At the transition-state theory on RPBE with PBEsol's prefactor level, the Ru monomer at an A step (square microfacet) on Pd(111) (remark: the same calculation in r2SCAN+rVV10 missed its lab check on barriers; the adatom is metastable, as it's lower once it enters or rearranges the surface; the slab's magnetism may be an artefact; the prefactor is assumed, and may be tenfold off; only a scale, as the barrier is under 3 kT) shows a rate per path of descending the step by exchange (25 °C) of 1.6e+12 s⁻¹, a rate per path of descending the step by exchange (100 °C) of 1.7e+12 s⁻¹, a rate per path of descending the step by exchange (250 °C) of 1.9e+12 s⁻¹ and a rate per path of descending the step by exchange (400 °C) of 2e+12 s⁻¹.
According to transition-state theory on RPBE, Mn/Ni(100), single adatom at a close-packed step (remark: the same calculation in r2SCAN+rVV10 missed its lab check on barriers; the prefactor is assumed, and may be tenfold off) has a rate per path of descending the step by exchange (25 °C) of 0.063 s⁻¹, a rate per path of descending the step by exchange (100 °C) of 36 s⁻¹, a rate per path of descending the step by exchange (250 °C) of 49000 s⁻¹ and a rate per path of descending the step by exchange (400 °C) of 2.7e+06 s⁻¹.
At the transition-state theory on r2SCAN+rVV10 level, a single Co atom adsorbed at the B step edge (triangular microfacet) of Au(111) (remark: this method missed its lab check on barriers; the prefactor is assumed, and may be tenfold off; only a scale, as the barrier is under 3 kT) shows a rate per path of descending the step by exchange (25 °C) of 8.7e+10 s⁻¹, a rate per path of descending the step by exchange (100 °C) of 1.6e+11 s⁻¹, a rate per path of descending the step by exchange (250 °C) of 3.1e+11 s⁻¹ and a rate per path of descending the step by exchange (400 °C) of 4.5e+11 s⁻¹.
According to transition-state theory on PBEsol with r2SCAN+rVV10's prefactor, Sn/Cu(100), single adatom at a close-packed step (remark: the same calculation in r2SCAN+rVV10 missed its lab check on barriers; the prefactor is assumed, and may be tenfold off) has a rate per path of descending the step by exchange (25 °C) of 19000 s⁻¹, a rate per path of descending the step by exchange (100 °C) of 810000 s⁻¹, a rate per path of descending the step by exchange (250 °C) of 5.7e+07 s⁻¹ and a rate per path of descending the step by exchange (400 °C) of 6.1e+08 s⁻¹.
According to transition-state theory on r2SCAN+rVV10 with PBEsol's prefactor, a single Au adatom at an A step (with a square microfacet) of Hf(0001) (remark: this method missed its lab check on barriers; the slab's magnetism may be an artefact; the prefactor is assumed, and may be tenfold off) has a rate per path of descending the step by exchange (25 °C) of 0.00021 s⁻¹, a rate per path of descending the step by exchange (100 °C) of 0.31 s⁻¹, a rate per path of descending the step by exchange (250 °C) of 1300 s⁻¹ and a rate per path of descending the step by exchange (400 °C) of 140000 s⁻¹.
At the transition-state theory on PBEsol level, a homoepitaxial Ru adatom at the A step of Ru(0001) (square microfacet, Zn in every third edge site) (remark: the same calculation in r2SCAN+rVV10 missed its lab check on barriers; the adatom is metastable, as it's lower once it enters or rearranges the surface; the added element's arrangement is assumed; the prefactor is assumed, and may be tenfold off) shows a rate per path of descending the step by exchange (25 °C) of 3200 s⁻¹, a rate per path of descending the step by exchange (100 °C) of 210000 s⁻¹, a rate per path of descending the step by exchange (250 °C) of 2.4e+07 s⁻¹ and a rate per path of descending the step by exchange (400 °C) of 3.4e+08 s⁻¹.
At the transition-state theory on r2SCAN+rVV10 with PBEsol's prefactor level, a single Bi atom adsorbed at the B step edge (triangular microfacet) of Rh(111) (remark: this method missed its lab check on barriers; the slab's magnetism may be an artefact; the prefactor is assumed, and may be tenfold off) shows a rate per path of descending the step by exchange (25 °C) of 690 s⁻¹, a rate per path of descending the step by exchange (100 °C) of 51000 s⁻¹, a rate per path of descending the step by exchange (250 °C) of 6.9e+06 s⁻¹ and a rate per path of descending the step by exchange (400 °C) of 1e+08 s⁻¹.
At the transition-state theory on r2SCAN+rVV10 with PBEsol's prefactor level, Hf/V(110), single adatom at a close-packed step (remark: this method missed its lab check on barriers; the prefactor is assumed, and may be tenfold off) shows a rate per path of descending the step by exchange (25 °C) of 540000 s⁻¹, a rate per path of descending the step by exchange (100 °C) of 1e+07 s⁻¹, a rate per path of descending the step by exchange (250 °C) of 3e+08 s⁻¹ and a rate per path of descending the step by exchange (400 °C) of 2e+09 s⁻¹.
At the transition-state theory on PBEsol with r2SCAN+rVV10's prefactor level, a single Ti atom adsorbed at the B step edge (triangular microfacet) of Os(0001) (remark: the same calculation in r2SCAN+rVV10 missed its lab check on barriers; the prefactor is assumed, and may be tenfold off) shows a rate per path of descending the step by exchange (25 °C) of 1.6e-11 s⁻¹, a rate per path of descending the step by exchange (100 °C) of 7.9e-07 s⁻¹, a rate per path of descending the step by exchange (250 °C) of 0.18 s⁻¹ and a rate per path of descending the step by exchange (400 °C) of 160 s⁻¹.
At the transition-state theory on r2SCAN+rVV10 level, Rh/Pt(100), single adatom at a close-packed step (remark: this method missed its lab check on barriers; functionals disagree on its spin; the prefactor is assumed, and may be tenfold off) shows a rate per path of descending the step by exchange (25 °C) of 0.044 s⁻¹, a rate per path of descending the step by exchange (100 °C) of 27 s⁻¹, a rate per path of descending the step by exchange (250 °C) of 40000 s⁻¹ and a rate per path of descending the step by exchange (400 °C) of 2.3e+06 s⁻¹.
At the transition-state theory on r2SCAN+rVV10 level, a single Mo atom adsorbed at the B step edge (triangular microfacet) of Re(0001) (remark: this method missed its lab check on barriers; the prefactor is assumed, and may be tenfold off) shows a rate per path of descending the step by exchange (25 °C) of 0.00026 s⁻¹, a rate per path of descending the step by exchange (100 °C) of 0.42 s⁻¹, a rate per path of descending the step by exchange (250 °C) of 2000 s⁻¹ and a rate per path of descending the step by exchange (400 °C) of 210000 s⁻¹.
According to transition-state theory on RPBE, a single Zr adatom at a close-packed step of fcc Co(100) (remark: the same calculation in r2SCAN+rVV10 missed its lab check on barriers; the prefactor is assumed, and may be tenfold off) has a rate per path of descending the step by exchange (25 °C) of 10000 s⁻¹, a rate per path of descending the step by exchange (100 °C) of 450000 s⁻¹, a rate per path of descending the step by exchange (250 °C) of 3.4e+07 s⁻¹ and a rate per path of descending the step by exchange (400 °C) of 3.7e+08 s⁻¹.
According to transition-state theory on r2SCAN+rVV10 with PBEsol's prefactor, Pt/Nb(110), single adatom at a close-packed step (remark: this method missed its lab check on barriers; the program warned about an electronic state; the slab's magnetism may be an artefact; the prefactor is assumed, and may be tenfold off) has a rate per path of descending the step by exchange (25 °C) of 440 s⁻¹, a rate per path of descending the step by exchange (100 °C) of 34000 s⁻¹, a rate per path of descending the step by exchange (250 °C) of 4.9e+06 s⁻¹ and a rate per path of descending the step by exchange (400 °C) of 7.6e+07 s⁻¹.